Simulation summary

crystal & symmetry & theory & mean electron effective mass [electron masses] \\
\hline
C20H22N4O6S2 & P-1 & r2SCAN+rVV10 & 16.00 \\
monoclinic C4H4BaO6 (barium tartrate) & P2_1/c & r2SCAN+rVV10 & 6.20 \\
RbHgAuS2 & P2/c & r2SCAN+rVV10 & 0.59 \\
triclinic CoFrF6 & P-1 & r2SCAN+U & 32.00 \\